Computed values

Meep, on r2SCAN with the gap of HSE06 run on palladium hafnium oxide (Pd6HfO8) (space group Fm-3m, No. 225), gap: HSE06, wavelength: 270, period: 109, width: 33, height: 163 finished: wire-grid extinction ratio at 270 nm = 39.8 dB, wire-grid transmittance at 270 nm = 42 %